Relaxed structures from a DFT study of C on N's site in Si2N2O (Cmc21)

They can include metastable forms and reference structures, such as a clean host or a free molecule. Learned potentials proposed many of the starting structures, and made any amorphous part.

A periodic cell (CN63O32Si64, charge -1), relaxed in HSE06:
160
Lattice="4.4423 8.2515 -9.7118 -4.4423 -8.2515 -9.7118 -13.327 -2.7505 0" pbc="T T T"
C -1.817 -0.717 -18.704
Si -11.769 -3.572 -16.969
Si -10.438 -0.827 -16.993
Si -7.299 -0.824 -16.996
Si -1.536 -0.839 -16.994
O -8.868 -1.138 -16.735
O -13.296 -3.887 -16.566
N -11.361 -2.06 -16.232
N -6.383 -2.067 -16.238
N -2.472 -2.095 -16.214
N -6.92 0.682 -16.24
N -1.94 0.681 -16.21
Si -10.451 -4.671 -14.569
Si -7.312 -4.667 -14.569
Si -11.755 -1.923 -14.565
Si -6.003 -1.919 -14.568
Si -2.859 -1.93 -14.565
Si -10.456 0.824 -14.571
Si -7.308 0.829 -14.571
Si -1.568 0.825 -14.557
O -8.882 -4.347 -14.316
O -4.434 -1.606 -14.317
O -8.882 1.145 -14.337
O 0.006 1.15 -14.298
N -10.834 -6.179 -13.815
N -11.375 -3.432 -13.81
N -6.388 -3.424 -13.813
N -2.491 -3.437 -13.797
N -10.826 -0.684 -13.813
N -6.93 -0.676 -13.811
N -1.951 -0.681 -13.795
N -6.395 2.074 -13.807
N -2.49 2.073 -13.797
Si 1.553 4.667 -12.151
Si -10.449 -6.329 -12.144
Si -7.3 -6.317 -12.146
Si -11.755 -3.581 -12.141
Si -6.015 -3.569 -12.139
Si -2.869 -3.582 -12.131
Si -10.458 -0.828 -12.14
Si -7.313 -0.822 -12.141
Si -1.574 -0.827 -12.132
Si -6.025 1.928 -12.133
Si -2.88 1.923 -12.134
Si -1.585 4.664 -12.142
O -8.878 -6.636 -11.913
O -13.327 -3.893 -11.891
O -4.444 -3.887 -11.894
O -8.884 -1.149 -11.904
O -4.453 1.6 -11.896
O -0.019 4.315 -11.924
N -15.278 -7.578 -11.376
N -11.366 -7.576 -11.386
N -10.837 -4.826 -11.385
N -6.947 -4.801 -11.391
N -11.376 -2.077 -11.383
N -6.385 -2.057 -11.384
N -2.487 -2.075 -11.373
N -10.845 0.673 -11.39
N -6.948 0.685 -11.381
N -1.958 0.679 -11.375
N -6.406 3.431 -11.377
N -2.518 3.432 -11.376
N 1.903 6.171 -11.423
Si -16.206 -10.146 -9.713
Si -14.885 -7.425 -9.709
Si -11.743 -7.424 -9.715
Si -5.97 -7.416 -9.723
Si -10.452 -4.675 -9.715
Si -7.309 -4.666 -9.712
Si -11.757 -1.932 -9.712
Si -6.013 -1.912 -9.711
Si -2.866 -1.925 -9.705
Si -10.484 0.82 -9.712
Si -7.333 0.834 -9.71
Si -1.578 0.83 -9.707
Si -6.052 3.593 -9.701
Si -2.898 3.581 -9.705
Si -1.574 6.318 -9.716
Si 1.595 6.334 -9.713
O -13.313 -7.084 -9.485
O -4.406 -6.92 -9.542
O -8.886 -4.335 -9.481
O -4.438 -1.6 -9.469
O -8.905 1.133 -9.474
O -0.003 1.144 -9.473
O -4.472 3.898 -9.462
O -0.014 6.599 -9.493
N -15.226 -8.939 -8.956
N -11.38 -8.933 -8.959
N -10.819 -6.184 -8.958
N -6.915 -6.151 -8.964
N -11.389 -3.442 -8.958
N -6.396 -3.412 -8.956
N -2.486 -3.433 -8.952
N -10.826 -0.702 -8.959
N -6.934 -0.669 -8.954
N -6.415 2.079 -8.951
N -2.504 2.072 -8.953
N 1.888 4.768 -8.97
N -1.948 -0.679 -8.95
N -6.986 4.834 -8.944
N -1.978 4.82 -8.949
Si -7.284 -6.351 -7.3
Si -10.435 -6.33 -7.288
Si -11.754 -3.585 -7.284
Si -6.018 -3.581 -7.287
Si -2.868 -3.579 -7.282
Si -10.459 -0.831 -7.286
Si -7.312 -0.825 -7.284
Si -1.573 -0.826 -7.278
Si -6.016 1.928 -7.285
Si -2.874 1.924 -7.28
Si -1.575 4.675 -7.285
Si 1.566 4.678 -7.29
O -8.868 -6.643 -7.051
O -4.446 1.59 -7.054
O -13.328 -3.899 -7.039
O -4.442 -3.891 -7.049
O -8.884 -1.144 -7.043
O -0.01 4.352 -7.027
N -15.269 -7.571 -6.532
N -10.831 -4.826 -6.529
N -6.93 -4.827 -6.53
N -11.374 -2.079 -6.528
N -6.393 -2.071 -6.529
N -2.494 -2.07 -6.527
N -10.846 0.669 -6.527
N -6.937 0.683 -6.527
N -1.948 0.683 -6.526
N -6.361 3.439 -6.533
N -2.507 3.436 -6.53
Si -10.457 -4.674 -4.857
Si -7.311 -4.683 -4.863
Si -11.755 -1.926 -4.857
Si -6.018 -1.928 -4.857
Si -2.869 -1.925 -4.851
Si -10.463 0.826 -4.859
Si -7.314 0.829 -4.857
Si -1.576 0.824 -4.849
O -8.884 -4.363 -4.621
O -4.446 -1.613 -4.621
O -8.887 1.14 -4.619
O 0 1.144 -4.624
N -11.375 -3.431 -4.101
N -6.405 -3.431 -4.102
N -2.504 -3.444 -4.114
N -10.835 -0.683 -4.099
N -6.933 -0.679 -4.102
N -1.954 -0.681 -4.099
N -2.495 2.08 -4.112
Si -11.768 -3.578 -2.429
Si -10.458 -0.832 -2.428
Si -7.309 -0.83 -2.431
Si -1.59 -0.825 -2.408
O -13.335 -3.906 -2.218
O -8.882 -1.135 -2.194
N -11.361 -2.082 -1.67
N -6.405 -2.082 -1.676
N -1.916 0.717 -1.71

A periodic cell (CN63O32Si64, charge +1), relaxed in HSE06:
160
Lattice="4.4423 8.2515 -9.7118 -4.4423 -8.2515 -9.7118 -13.327 -2.7505 0" pbc="T T T"
N -1.968 -0.675 -18.674
Si -10.468 -0.818 -16.974
Si -7.317 -0.833 -17
Si -1.593 -0.821 -17.007
Si -11.754 -3.578 -16.869
O -13.325 -3.921 -16.846
O -8.898 -1.159 -16.784
N -11.376 -2.059 -16.196
N -6.4 -2.073 -16.237
N -2.485 -2.068 -16.239
N -6.949 0.675 -16.249
N -1.932 0.685 -16.243
Si -7.3 -4.672 -14.565
Si -6.013 -1.922 -14.568
Si -2.871 -1.918 -14.568
Si -10.457 0.835 -14.559
Si -7.319 0.821 -14.579
Si -1.572 0.83 -14.563
Si -10.437 -4.681 -14.522
Si -11.751 -1.91 -14.519
O -8.871 -4.348 -14.309
O -4.442 -1.593 -14.335
O 0.001 1.147 -14.312
O -8.886 1.151 -14.33
N -10.827 -6.19 -13.797
N -11.377 -3.433 -13.796
N -6.377 -3.431 -13.812
N -2.494 -3.427 -13.816
N -10.825 -0.67 -13.793
N -6.941 -0.682 -13.814
N -1.945 -0.679 -13.813
N -6.389 2.064 -13.833
N -2.499 2.071 -13.812
Si -6.017 1.903 -12.173
Si -10.46 -6.336 -12.126
Si -7.322 -6.324 -12.147
Si -11.759 -3.582 -12.123
Si -6.008 -3.582 -12.139
Si -2.871 -3.575 -12.145
Si -10.45 -0.826 -12.122
Si -7.311 -0.837 -12.144
Si -1.574 -0.829 -12.14
Si -2.868 1.921 -12.141
Si -1.566 4.673 -12.145
Si 1.573 4.671 -12.14
O -8.889 -6.646 -11.891
O -13.331 -3.898 -11.893
O -4.437 -3.91 -11.894
O -8.88 -1.15 -11.886
O -4.446 1.617 -11.892
O 0.003 4.352 -11.897
N -15.265 -7.568 -11.387
N -11.381 -7.581 -11.38
N -10.841 -4.828 -11.376
N -6.938 -4.822 -11.384
N -11.378 -2.071 -11.379
N -6.381 -2.072 -11.386
N -2.496 -2.073 -11.384
N -10.829 0.683 -11.379
N -6.937 0.679 -11.39
N -1.955 0.676 -11.383
N -6.385 3.427 -11.417
N -2.485 3.427 -11.384
N 1.952 6.178 -11.386
Si -16.272 -10.056 -9.798
Si -5.932 3.497 -9.781
Si -14.875 -7.406 -9.723
Si -11.739 -7.431 -9.708
Si -6.08 -7.42 -9.723
Si -10.46 -4.672 -9.708
Si -7.326 -4.664 -9.715
Si -11.756 -1.923 -9.708
Si -6.01 -1.929 -9.713
Si -2.869 -1.926 -9.713
Si -10.462 0.829 -9.708
Si -7.328 0.808 -9.723
Si -1.568 0.819 -9.713
Si -2.822 3.574 -9.711
Si -1.568 6.328 -9.716
Si 1.564 6.324 -9.72
O -13.314 -7.117 -9.458
O -4.498 -7.089 -9.492
O -8.893 -4.332 -9.476
O -4.44 -1.611 -9.464
O -0.001 1.15 -9.473
O -8.887 1.154 -9.468
O -4.414 3.905 -9.464
O -0.001 6.656 -9.48
N -15.294 -8.936 -8.954
N -11.378 -8.94 -8.957
N -10.82 -6.187 -8.956
N -6.972 -6.176 -8.955
N -11.389 -3.433 -8.957
N -6.393 -3.432 -8.957
N -2.487 -3.439 -8.956
N -10.831 -0.68 -8.957
N -6.932 -0.681 -8.957
N -1.946 -0.686 -8.955
N -6.407 2.072 -8.959
N -2.487 2.067 -8.955
N -1.93 4.821 -8.952
N 1.945 4.825 -8.956
C -6.876 4.865 -8.952
Si -10.457 -6.334 -7.282
Si -7.322 -6.326 -7.277
Si -11.759 -3.578 -7.286
Si -6.016 -3.579 -7.285
Si -2.874 -3.574 -7.282
Si -10.454 -0.827 -7.288
Si -7.312 -0.831 -7.284
Si -1.572 -0.829 -7.282
Si -6.017 1.919 -7.271
Si -2.863 1.923 -7.283
Si -1.566 4.675 -7.277
Si 1.574 4.676 -7.285
O -4.443 -3.904 -7.052
O -4.444 1.615 -7.069
O -8.887 -6.66 -7.02
O -13.329 -3.898 -7.036
O -8.882 -1.146 -7.046
O 0.004 4.362 -7.031
N -15.281 -7.569 -6.521
N -10.832 -4.822 -6.535
N -6.939 -4.82 -6.527
N -11.379 -2.069 -6.536
N -6.385 -2.069 -6.529
N -2.497 -2.071 -6.528
N -10.824 0.687 -6.539
N -6.938 0.682 -6.527
N -1.952 0.678 -6.526
N -6.383 3.42 -6.484
N -2.493 3.431 -6.528
Si -10.455 -4.673 -4.868
Si -7.315 -4.671 -4.856
Si -11.754 -1.915 -4.869
Si -6.012 -1.922 -4.857
Si -2.871 -1.92 -4.855
Si -10.45 0.841 -4.871
Si -1.567 0.828 -4.856
Si -7.312 0.827 -4.85
O -8.886 -4.352 -4.611
O -4.441 -1.597 -4.613
O -8.881 1.164 -4.618
O 0.003 1.155 -4.617
N -11.381 -3.428 -4.113
N -6.388 -3.431 -4.102
N -2.497 -3.428 -4.099
N -10.82 -0.67 -4.125
N -6.94 -0.682 -4.101
N -1.935 -0.684 -4.102
N -2.494 2.068 -4.103
Si -11.761 -3.564 -2.451
Si -10.444 -0.809 -2.462
Si -7.312 -0.835 -2.429
Si -1.575 -0.829 -2.43
O -13.323 -3.889 -2.16
O -8.887 -1.159 -2.19
N -6.393 -2.077 -1.673
N -11.415 -2.028 -1.726
N -1.97 0.676 -1.681

A periodic cell (CN63O32Si64, charge +1), relaxed in HSE06:
160
Lattice="4.4423 8.2515 -9.7118 -4.4423 -8.2515 -9.7118 -13.327 -2.7505 0" pbc="T T T"
N -1.97 -0.676 -18.675
Si -10.469 -0.818 -16.975
Si -7.318 -0.834 -17.002
Si -1.595 -0.822 -17.008
Si -11.755 -3.578 -16.871
O -13.327 -3.921 -16.846
O -8.9 -1.158 -16.785
N -11.377 -2.06 -16.197
N -6.402 -2.073 -16.238
N -2.487 -2.068 -16.24
N -6.95 0.675 -16.25
N -1.934 0.685 -16.244
Si -7.302 -4.673 -14.566
Si -6.014 -1.923 -14.57
Si -2.873 -1.919 -14.569
Si -10.459 0.835 -14.56
Si -7.32 0.821 -14.58
Si -1.574 0.83 -14.565
Si -10.439 -4.681 -14.523
Si -11.752 -1.911 -14.52
O -8.873 -4.349 -14.31
O -4.443 -1.594 -14.337
O -0.001 1.146 -14.314
O -8.887 1.15 -14.331
N -10.829 -6.19 -13.799
N -11.378 -3.433 -13.797
N -6.379 -3.432 -13.813
N -2.496 -3.428 -13.817
N -10.827 -0.67 -13.794
N -6.942 -0.682 -13.815
N -1.947 -0.679 -13.814
N -6.391 2.064 -13.834
N -2.5 2.07 -13.814
Si -6.018 1.903 -12.174
Si -10.462 -6.336 -12.127
Si -7.323 -6.324 -12.148
Si -11.761 -3.582 -12.124
Si -6.01 -3.583 -12.14
Si -2.873 -3.576 -12.147
Si -10.452 -0.826 -12.124
Si -7.313 -0.837 -12.145
Si -1.576 -0.829 -12.141
Si -2.87 1.92 -12.142
Si -1.568 4.672 -12.147
Si 1.572 4.671 -12.141
O -8.89 -6.645 -11.892
O -13.333 -3.898 -11.895
O -4.439 -3.91 -11.896
O -8.881 -1.15 -11.887
O -4.448 1.616 -11.894
O 0.001 4.352 -11.899
N -15.267 -7.569 -11.389
N -11.383 -7.582 -11.381
N -10.843 -4.829 -11.378
N -6.939 -4.822 -11.386
N -11.38 -2.072 -11.38
N -6.383 -2.072 -11.387
N -2.498 -2.073 -11.386
N -10.831 0.682 -11.38
N -6.938 0.678 -11.391
N -1.957 0.676 -11.384
N -6.386 3.427 -11.418
N -2.486 3.427 -11.385
N 1.951 6.177 -11.387
Si -16.274 -10.056 -9.799
Si -5.934 3.496 -9.782
Si -14.877 -7.407 -9.725
Si -11.741 -7.431 -9.709
Si -6.082 -7.42 -9.724
Si -10.462 -4.673 -9.709
Si -7.328 -4.664 -9.717
Si -11.758 -1.924 -9.71
Si -6.012 -1.929 -9.714
Si -2.871 -1.926 -9.714
Si -10.464 0.828 -9.71
Si -7.33 0.808 -9.724
Si -1.57 0.819 -9.715
Si -2.823 3.574 -9.712
Si -1.57 6.328 -9.717
Si 1.563 6.323 -9.721
O -13.315 -7.117 -9.46
O -4.5 -7.09 -9.494
O -8.894 -4.333 -9.478
O -4.441 -1.612 -9.466
O -0.002 1.149 -9.474
O -8.888 1.153 -9.47
O -4.416 3.903 -9.465
O -0.003 6.655 -9.481
N -15.295 -8.936 -8.955
N -11.38 -8.941 -8.958
N -10.822 -6.187 -8.957
N -6.973 -6.177 -8.956
N -11.39 -3.434 -8.958
N -6.395 -3.432 -8.958
N -2.488 -3.44 -8.957
N -10.833 -0.68 -8.959
N -6.933 -0.681 -8.958
N -1.948 -0.686 -8.957
N -6.41 2.072 -8.96
N -2.488 2.067 -8.956
N -1.932 4.821 -8.953
N 1.944 4.825 -8.958
C -6.877 4.864 -8.953
Si -10.458 -6.334 -7.284
Si -7.323 -6.326 -7.278
Si -11.76 -3.579 -7.287
Si -6.018 -3.579 -7.287
Si -2.876 -3.574 -7.283
Si -10.456 -0.827 -7.289
Si -7.313 -0.832 -7.285
Si -1.573 -0.83 -7.284
Si -6.018 1.918 -7.272
Si -2.864 1.923 -7.284
Si -1.568 4.675 -7.278
Si 1.572 4.675 -7.287
O -4.445 -3.904 -7.054
O -4.445 1.614 -7.071
O -8.889 -6.659 -7.022
O -13.33 -3.897 -7.038
O -8.884 -1.146 -7.048
O 0.003 4.362 -7.033
N -15.283 -7.57 -6.522
N -10.834 -4.822 -6.537
N -6.941 -4.82 -6.528
N -11.38 -2.069 -6.537
N -6.387 -2.07 -6.53
N -2.498 -2.071 -6.529
N -10.826 0.686 -6.54
N -6.94 0.681 -6.528
N -1.954 0.677 -6.527
N -6.384 3.42 -6.485
N -2.495 3.431 -6.529
Si -10.456 -4.673 -4.87
Si -7.316 -4.671 -4.857
Si -11.756 -1.915 -4.87
Si -6.013 -1.923 -4.858
Si -2.872 -1.92 -4.856
Si -10.452 0.84 -4.872
Si -7.313 0.827 -4.851
Si -1.569 0.827 -4.857
O -8.888 -4.353 -4.613
O -4.443 -1.598 -4.615
O -8.882 1.163 -4.62
O 0.002 1.154 -4.618
N -11.382 -3.428 -4.114
N -6.39 -3.431 -4.103
N -2.498 -3.428 -4.1
N -10.822 -0.671 -4.126
N -6.942 -0.683 -4.102
N -1.937 -0.684 -4.103
N -2.496 2.068 -4.104
Si -11.762 -3.564 -2.452
Si -10.446 -0.81 -2.464
Si -7.314 -0.835 -2.43
Si -1.576 -0.83 -2.431
O -13.325 -3.888 -2.162
O -8.889 -1.158 -2.191
N -6.395 -2.078 -1.674
N -11.416 -2.028 -1.727
N -1.972 0.675 -1.682

A periodic cell (CN63O32Si64, charge -1), relaxed in HSE06:
160
Lattice="4.4423 8.2515 -9.7118 -4.4423 -8.2515 -9.7118 -13.327 -2.7505 0" pbc="T T T"
N -1.905 -0.668 -18.659
Si -11.793 -3.589 -16.998
Si -10.481 -0.852 -17.015
Si -7.327 -0.835 -17.004
Si -1.561 -0.82 -16.972
O -8.896 -1.152 -16.777
O -13.361 -3.884 -16.569
N -11.384 -2.071 -16.213
N -6.396 -2.074 -16.244
N -2.528 -2.057 -16.247
N -6.951 0.674 -16.247
N -1.965 0.692 -16.236
Si -10.467 -4.681 -14.57
Si -7.321 -4.679 -14.571
Si -11.757 -1.926 -14.561
Si -6.024 -1.93 -14.572
Si -2.88 -1.917 -14.572
Si -10.462 0.82 -14.573
Si -7.318 0.82 -14.574
Si -1.571 0.831 -14.57
O -8.89 -4.364 -14.325
O -4.454 -1.609 -14.322
O -8.889 1.14 -14.329
O -0.004 1.144 -14.302
N -10.836 -6.187 -13.801
N -11.372 -3.431 -13.798
N -6.397 -3.437 -13.815
N -2.49 -3.421 -13.818
N -10.842 -0.676 -13.799
N -6.947 -0.689 -13.818
N -1.963 -0.673 -13.811
N -6.384 2.055 -13.83
N -2.488 2.077 -13.814
Si -6.001 1.918 -12.154
Si -10.461 -6.33 -12.136
Si -7.314 -6.336 -12.141
Si -11.756 -3.578 -12.136
Si -6.015 -3.585 -12.144
Si -2.866 -3.571 -12.145
Si -10.457 -0.826 -12.135
Si -7.313 -0.831 -12.143
Si -1.575 -0.823 -12.144
Si -2.864 1.922 -12.145
Si -1.567 4.672 -12.143
Si 1.582 4.677 -12.136
O -8.888 -6.64 -11.897
O -13.33 -3.896 -11.901
O -4.44 -3.894 -11.914
O -8.885 -1.15 -11.898
O -4.429 1.571 -11.925
O 0.007 4.361 -11.905
N -15.26 -7.551 -11.394
N -11.374 -7.577 -11.38
N -10.844 -4.825 -11.376
N -6.933 -4.828 -11.385
N -11.376 -2.072 -11.376
N -6.395 -2.08 -11.389
N -2.5 -2.061 -11.387
N -10.83 0.681 -11.377
N -6.927 0.671 -11.394
N -1.938 0.684 -11.384
N -6.349 3.421 -11.426
N -2.479 3.425 -11.389
N 1.963 6.181 -11.38
Si -16.243 -10.166 -9.726
Si -14.9 -7.419 -9.714
Si -11.754 -7.426 -9.711
Si -6.007 -7.398 -9.716
Si -10.461 -4.672 -9.708
Si -7.321 -4.679 -9.714
Si -11.749 -1.92 -9.707
Si -6.019 -1.933 -9.716
Si -2.873 -1.917 -9.714
Si -10.441 0.834 -9.708
Si -7.29 0.82 -9.715
Si -1.567 0.831 -9.711
Si -6.039 3.585 -9.717
Si -2.871 3.574 -9.718
Si -1.557 6.33 -9.715
Si 1.601 6.344 -9.706
O -13.323 -7.097 -9.476
O -4.48 -6.922 -9.546
O -8.89 -4.335 -9.483
O -4.448 -1.606 -9.478
O -8.868 1.137 -9.477
O 0.006 1.144 -9.468
O -4.431 3.858 -9.498
O 0.019 6.654 -9.475
N -15.298 -8.902 -8.965
N -11.369 -8.932 -8.959
N -10.831 -6.181 -8.953
N -6.986 -6.191 -8.959
N -11.378 -3.428 -8.951
N -6.388 -3.443 -8.96
N -2.487 -3.415 -8.958
N -10.83 -0.674 -8.953
N -6.951 -0.703 -8.963
N -1.952 -0.675 -8.957
N -6.331 2.017 -8.975
N -2.476 2.073 -8.952
C -7.071 4.783 -8.996
N -1.94 4.821 -8.963
N 1.964 4.83 -8.954
Si -10.47 -6.329 -7.279
Si -7.331 -6.327 -7.283
Si -11.757 -3.573 -7.28
Si -6.013 -3.583 -7.288
Si -2.864 -3.585 -7.288
Si -10.457 -0.821 -7.28
Si -7.312 -0.83 -7.288
Si -1.576 -0.827 -7.285
Si -6.011 1.929 -7.294
Si -2.871 1.924 -7.286
Si -1.574 4.671 -7.291
Si 1.569 4.683 -7.288
O -0.002 4.347 -7.055
O -8.901 -6.644 -7.024
O -13.33 -3.894 -7.049
O -4.441 -3.894 -7.049
O -8.886 -1.143 -7.038
O -4.436 1.608 -7.026
N -15.277 -7.58 -6.53
N -10.843 -4.82 -6.527
N -6.941 -4.819 -6.532
N -11.381 -2.065 -6.527
N -6.393 -2.077 -6.531
N -2.492 -2.074 -6.529
N -10.832 0.691 -6.534
N -6.924 0.669 -6.532
N -1.948 0.679 -6.528
N -6.417 3.407 -6.506
N -2.491 3.43 -6.528
Si -10.463 -4.675 -4.852
Si -7.314 -4.673 -4.859
Si -6.015 -1.923 -4.861
Si -2.867 -1.926 -4.857
Si -10.452 0.837 -4.863
Si -7.306 0.828 -4.864
Si -1.571 0.826 -4.857
Si -11.751 -1.923 -4.849
O -8.886 -4.357 -4.625
O -4.442 -1.609 -4.623
O 0 1.149 -4.622
O -8.879 1.151 -4.628
N -11.376 -3.43 -4.101
N -6.391 -3.429 -4.102
N -2.489 -3.43 -4.098
N -10.826 -0.668 -4.115
N -6.933 -0.68 -4.102
N -1.951 -0.68 -4.103
N -2.495 2.067 -4.101
Si -11.739 -3.573 -2.41
Si -10.462 -0.817 -2.437
Si -7.313 -0.829 -2.43
Si -1.56 -0.829 -2.431
O -13.32 -3.904 -2.218
O -8.885 -1.139 -2.2
N -6.384 -2.07 -1.675
N -11.409 -2.032 -1.713
N -1.967 0.667 -1.673
